hexagonal O9Sc2Se3 (P63/m), Al at the Sc position, under the most favorable growth conditions for the defect; r2SCAN with HSE06 band edges; E_form at the VBM (q = 0) 0.18 eV
tetragonal HgTe2Zn (001) (I-42d), outermost layer Hg (out of HgZn), subsurface 2 Te, from the bulk band edges; r2SCAN+rVV10; conduction band minimum below the vacuum level 4.40 eV
monoclinic Ba2Bi2O5 (100) (P21/c), outermost layer half a layer of O, subsurface Bi, from the bulk band edges; HSE06; IP 5.30 eV
τ7-Al3Fe2Si3, isolated P solute atom; r2SCAN (remark: it replaces Si); ΔH_sol at saturation 1.30 eV; volume change of the host lattice -2.0 Å³ per solute atom
double perovskite La2MgO6Rh (010), outermost layer 2 O, subsurface La; r2SCAN; directionally averaged tensile surface stress 0.2 N/m
tetragonal CoHf2Mn (100) (P4/mmm), outermost layer half a layer of Hf, subsurface MnCo; r2SCAN; on-site magnetic moment μ of the outermost Co atoms 0.96 Bohr magnetons
wurtzite AlN, Ca at the Al position neighboring Sc at the Al position; HSE06; E_b (Fermi energy at the valence band edge, energy cost of separating the pair) -0.02 eV; E_b (Fermi energy at mid-gap, energy cost of separating the pair) 0.00 eV; E_b (Fermi energy at the conduction band edge, energy cost of separating the pair) 0.00 eV; E_b (neutral pair from neutral constituents, energy cost of separating the pair) -0.02 eV
monoclinic La2O7Zr2 (C2/m), vacant O site, Wyckoff 2c, x = 0, y = 0, z = 0.5; r2SCAN with HSE06 band edges; double acceptor level (1-/2-) above E_v 5.36 eV; double acceptor level (1-/2-) below E_c 0.28 eV
cubic GdTe (110) (Fm-3m), outermost layer GdTe, subsurface GdTe; r2SCAN+rVV10; change in distance of the outermost Gd atoms from the slab midplane on relaxation -0.29 Å; change in distance of the outermost Te atoms from the slab midplane on relaxation 0.18 Å
orthorhombic CdCu2GeS2Se2 (010) (Fmm2), outermost layer half a layer of Cu, subsurface Se; r2SCAN; surface energy σ 0.59 J/m2
orthorhombic K2AlF5·H2O (Cmcm), vacant F site, 8e Wyckoff site, (x, y, z) = (0.2, 0, 0); HSE06; donor level (1+/0) above E_v 6.48 eV; donor level (1+/0) below E_c 1.87 eV; acceptor level (0/1-) above E_v 7.38 eV; acceptor level (0/1-) below E_c 0.98 eV
orthorhombic AlNOZn (Pmc21), vacant O site; HSE06 (remark: further charges may be stable); transition level (2+/0) above E_v 1.36 eV; transition level (2+/0) below E_c 2.08 eV